HSE06 hybrid DFT gives Mg7 P1 Te8 [Cm] (widely separated impurity pair) a shortest distance between the two P atoms of 5.588 Å.
r2SCAN meta-GGA predicts that Mo6 P1 S7 Sr1 [P1] (intermediate pair) has a shortest distance between the two P atoms of 4.687 Å.
r2SCAN+D3(BJ) gives In3 P1 Si3 Te8 [P1] (intermediate pair) a shortest distance between the two P atoms of 4.244 Å.